DFT results

Pd₄Cu₃Si(1 0 0) surface (No. 139) / r2SCAN / E_surf 1.53 J/m^2